Calculated properties

HSE06 predicts that a manganese interstitial defect (Mn(i)) in ordered Sc0.125Al0.875N (Cm) (atomically ordered alloy) (remark: a lower state may be missing; this method missed its lab check on levels) has a no-phonon line energy for hole trapping by the defect in charge state +1 of 3.06 eV, a Franck–Condon shift for hole capture at charge +1 of 0.52 eV, a mean phonon energy Eph for capture of a hole by the +1 charge state of 92 meV, a lower bound on the electron–phonon coupling strength (Huang–Rhys S) for hole capture at defect charge +1 of 5.7, a classical barrier height Eb for nonradiative h⁺ capture at q = +1 of 3.10 eV and a PL band maximum ħω_max for radiative capture of a VBM hole in charge state +1 of 2.54 eV.

HISS gives O vacancy in the vicinity of the a-Al2O3/a-ZrO2 interface (a-ZrO2 side, 2.0 Å from interface 1, site with 3 Zr nearest neighbors) (remark: one site in one model; a metastable level in HSE06; the glass itself may hold the carrier; the defect moves or rebonds away from this site; a nearby site is lower; a lower state of another sort isn't counted; not converged with the cell's size; a lower structure may be missing; the same calculation in HSE06 missed its lab check) a +2/+1 CTL referenced to the VBM of amorphous ZrO2 of 5.08 eV.

HSE06 gives a chromium interstitial defect (Cr(i)) in ordered AlSb0.125As0.875 (F-43m) (atomically ordered alloy) a shortest Cr–Al separation, defect charge +2 of 2.69 angstrom and a shortest Cr–As separation, defect charge +1 of 2.55 angstrom.

B2GP-PLYP-D3(BJ)//ωB97X-D3(BJ) gives the gas-phase ion-pair formation e⁻ + Bi(NMe2) → Bi⁻ + NMe2⁺ (rearranged) + e⁻ (remark: not checked against measurements; a ground state's spin is unsure) a 0 K thermochemical limit for the reaction of 6.30 eV.

HSE06-D3(BJ) on r2SCAN+rVV10 geometries predicts that a bilayer of GaSe-type GaInS2 (S-In-Ga-S from the bottom) on HfSe2 in AbC BccB stacking (sites labeled bottom to top, uppercase for anions and lowercase for cations, strained to the same lattice parameter) (remark: not checked against measurements; sensitive to the layer spacing, which this method didn't relax) has an energy relative to AbC AbbA stacking of 20.62 meV per unit cell.

r2SCAN gives the Ni-N pair (Ni on Cu's site and interstitial N) in Cu (Fm-3m) (108-site supercell, 3.14 Å apart, sharing 3 host neighbours, N beside 6 Cu) a d_min(N-Cu) of 1.91 angstrom.

HSE06 gives Zr on Al's site next to a vacancy of N in wurtzite AlN (P63mc) (charge +1, spin 1/2, about Cs symmetry, nucleus: N with 4 Al at 1.88 to 1.89 Å, 3.7 Å from the atom with the most spin, mean of 2 alike) an isotropic ¹⁴N hfcc of 8.83 MHz, a dipolar hyperfine coupling T of ¹⁴N (A∥ = A_iso + 2T) of 1.44 MHz, an e²Qq/h (¹⁴N) of 0.21 MHz, a ηQ of 0.42, an atomic spin population (Voronoi partitioning) of 0.030 electrons and a s contribution to the site's PAW-sphere spin magnetisation of 0.003 electrons.

r2SCAN predicts that a tungsten substitutional on nickel (W(Ni)) in Ni2Si (Pnma) (lowest-energy inequivalent site, rich limits bounded by the elemental phases or spontaneous vacancy formation, competing compounds not considered) (remark: not checked against measurements) has a solution energy of W under Ni-rich conditions, relative to bulk W of 1.55 eV and a solution energy of W under Si-rich conditions, relative to bulk W of 0.76 eV.

DLPNO-CCSD(T)/CBS//B3LYP-D4 plus ωB97M-V/SMD solvation gives the aqueous-phase reaction of OH⁻ with Si(SiH3)2(OH)-SiH3 (Si cluster model) that breaks the Si-Si bond (no added explicit water, 1 mol L⁻¹ etchant, associative reaction path) (remark: this method missed its lab check; with so few waters the barrier may be far off) a free energy of activation ΔG_act (25 °C, max. rise from reactants or any prior minimum) of 66.3 kJ/mol and a log10 of the pseudo-first-order Eyring rate constant per bond in s⁻¹ at 25 °C and 1 mol/L etchant of 1.2.

LC-ωPBE-D3(BJ)/SMD//B3LYP-D4 predicts that the rupture of the Si–O bond of SiF3-OB(OH)2 (a molecular model of borosilicate glass) by the HF2⁻ anion in water (extra explicit waters: 3, etchant: 1 M, mechanism: associative) (remark: this method missed its lab check) has a relative Gibbs energy of the adduct INT2 (25 °C, separated reactants as zero) of -24.7 kJ/mol.

G0W0@ωB97X-D3(BJ)//ωB97X-D3(BJ) gives gaseous OsOCl (name: chlorooxoosmium) (remark: not checked against measurements) an ionisation energy of occupied level 13, counted from the highest, degenerate levels grouped of 30.1 eV.

r2SCAN on r2SCAN+rVV10 geometries predicts that a surface O atom (bonded to 2 H and Ta; donating an H bond to Cl; 2.0 Å below the adsorbate-free surface's top heavy atom) beside the adsorbed product of the step O-H* + TaCl5 → O-TaCl4* + HCl on amorphous Ta2O5 with a surface OH density of 4.7 nm⁻² (areal coverage of 0.79 per square nanometer) (remark: one small patch, and a learned potential made the glass; the surface is metastable, as it has a lower form; the product may have lower forms) has an initial-state Bader charge of O (no core hole) of -1.30 e and a Bader charge of O with the core hole (hole charge included) of -0.96 e.

r2SCAN+rVV10 gives the reaction O-WF4(OH)* + H2O → O-WF3(OH)2* + HF (co-reactant's ligand exchange; following O-H* + WF6 → O-WF5* + HF and then O-WF5* + H2O → O-WF4(OH)* + HF; the grafted W is bonded to one O of the surface) on SiO2(101) (α-cristobalite, 4.9 single silanols/nm²) (1.63 nm² supercell) (remark: not checked against measurements) an adsorption energy prior to reaction (negative values indicate binding) of -0.86 eV, an energy of the separated products relative to the separated reactants of 0.31 eV, an energy of the separated products relative to the separated reactants for the best site identified of 0.24 eV, a ΔE (separated reactants → adsorbed products, before desorption) of -0.27 eV and an energy change on desorption of the product molecule (adsorbed → gas) of 0.59 eV.

TASK on r2SCAN geometries gives heavily Tl-doped diamond (Fd-3m, doping concentration 2.8 × 10²¹ cm⁻³, 1.56% of C lattice sites) (periodic dopants in charge state q = 0, undoped lattice parameters from r2SCAN, w/o SOC) (remark: not checked against measurements) a total spin moment per impurity of 0.97 μ_B, a Tl magnetic moment of 0.16 μ_B and a magnetic moment μNN on the neighbors of Tl of 0.38 μ_B.

G0W0@ωB97X-D3(BJ)//ωB97X-D3(BJ) predicts that gaseous AlCl(OiPr) (name: chloro(isopropoxo)aluminium) (remark: not checked against measurements) has an ionisation energy of occupied level 1, counted from the highest, degenerate levels grouped of 8.7 eV, an ionisation energy of occupied level 2, counted from the highest, degenerate levels grouped of 10.8 eV, an ionisation energy of occupied level 3, counted from the highest, degenerate levels grouped of 12.1 eV, an ionisation energy of occupied level 4, counted from the highest, degenerate levels grouped of 13.1 eV, an ionisation energy of occupied level 5, counted from the highest, degenerate levels grouped of 13.6 eV and an ionisation energy of occupied level 6, counted from the highest, degenerate levels grouped of 14.0 eV.

RPBE predicts that the Σ13 (320)[001] symmetric tilt grain boundary in β-Sn (remark: the same calculation in r2SCAN missed its lab check; may depend on the cell's size) has a γGB of 0.150 J/m2.